Computed values

YMnSiN, (100) film, about 7 Å thick (on the ordered crystal's own axes), with Ni for the outermost Mn; HSE06; density of states within about 0.2 eV of the Fermi energy: 0.226 states/eV per atom; spin polarization P close to the Fermi level: 97.83 %; maximum atom-resolved spin moment: 2.967 μB